Computed values

[PBEsol + Landauer transport] Ru solute at the Σ13(320)[001] symmetric tilt grain boundary of fcc Cu, substituting for Cu, 4.34 solute atoms per nm² (remark: the same calculation in r2SCAN missed its lab check on pure metals' clean boundaries; what a magnetic solute adds depends strongly on the functional; the functionals differ on the solute's moment; may not be converged; its magnetic state is unsure): added area-specific resistance vs. the undoped boundary = 0.468 fΩ m², area-normalized resistance = 0.584 fΩ m², average probability of electron reflection = 40.6 %, ballistic Landauer conductance per unit area = 0.6950 ×10¹⁵ S/m²
[PBEsol + Landauer transport] N at the grain boundary of a Σ5 (001) twist bicrystal of fcc Ir, interstitial, 1.35 solute atoms per nm² (remark: the same calculation in r2SCAN missed its lab check on pure metals' clean boundaries; may not be converged): added area-specific resistance vs. the undoped boundary = -0.013 fΩ m², area-normalized resistance = 0.588 fΩ m², average probability of electron reflection = 54.6 %, ballistic Landauer conductance per unit area = 0.9274 ×10¹⁵ S/m²
[PBEsol with spin–orbit coupling + Landauer transport] Si at the Σ13 (431) symmetric tilt boundary with a [-111] tilt axis in bcc tungsten, substituting for W, 3.91 solute atoms per nm² (remark: the same calculation in r2SCAN missed its lab check on pure metals' clean boundaries; the solute changed the boundary's structure; the functionals differ widely on the added resistance; may not be converged): added area-specific resistance vs. the undoped boundary = 0.030 fΩ m², area-normalized resistance = 1.57 fΩ m², average probability of electron reflection = 54.8 %, ballistic Landauer conductance per unit area = 0.3479 ×10¹⁵ S/m²
[LAK + Landauer transport] Mo at the Σ11 (113)[1-10] symmetric tilt grain boundary in fcc Rh, substituting for Rh, 1.19 solute atoms per nm² (remark: the same calculation in r2SCAN missed its lab check on pure metals' clean boundaries; the solute hardly binds there; the solute's site lies off the boundary plane; may not be converged): added area-specific resistance vs. the undoped boundary = 0.040 fΩ m², area-normalized resistance = 0.227 fΩ m², average probability of electron reflection = 35.0 %, ballistic Landauer conductance per unit area = 1.546 ×10¹⁵ S/m²
[LAK + Landauer transport] Zn-doped Σ5 (001) twist grain boundary of bcc Mo, substituting for Mo, 2.01 solute atoms per nm² (remark: the same calculation in r2SCAN missed its lab check on pure metals' clean boundaries; may not be converged): added area-specific resistance vs. the undoped boundary = 0.080 fΩ m², area-normalized resistance = 1.27 fΩ m², average probability of electron reflection = 60.3 %, ballistic Landauer conductance per unit area = 0.4741 ×10¹⁵ S/m²
[PBEsol + Landauer transport] F in the Σ = 5 (310) symmetric tilt boundary of fcc Al, tilt axis [001], substituting for Al, 3.96 solute atoms per nm² (remark: the same calculation in r2SCAN missed its lab check on pure metals' clean boundaries; the solute changed the boundary's structure; may not be converged): added area-specific resistance vs. the undoped boundary = 0.441 fΩ m², area-normalized resistance = 0.759 fΩ m², average probability of electron reflection = 53.5 %, ballistic Landauer conductance per unit area = 0.7051 ×10¹⁵ S/m²
[LAK + Landauer transport] substitutional Ru on Ti sites at the (113) twin boundary in C54 TiSi2, 1.4 solute atoms per nm², with a the shortest axis and c the longest (remark: the same calculation in r2SCAN missed its lab check on pure metals' clean boundaries; may not be converged): added area-specific resistance vs. the undoped boundary = 0.26 fΩ m², area-normalized resistance = 1.92 fΩ m², average probability of electron reflection = 53.7 %, ballistic Landauer conductance per unit area = 0.2798 ×10¹⁵ S/m²
[PBEsol + Landauer transport] Co substituting for Al at the Σ3 (112)[1-10] symmetric tilt grain boundary of L1₂ Al3Sc, 1.22 solute atoms per nm² (remark: the same calculation in r2SCAN missed its lab check on pure metals' clean boundaries; what a magnetic solute adds depends strongly on the functional; the functionals differ on the solute's moment; may not be converged; its magnetic state is unsure): added area-specific resistance vs. the undoped boundary = 0.42 fΩ m², area-normalized resistance = 2.16 fΩ m², average probability of electron reflection = 54.9 %, ballistic Landauer conductance per unit area = 0.2543 ×10¹⁵ S/m²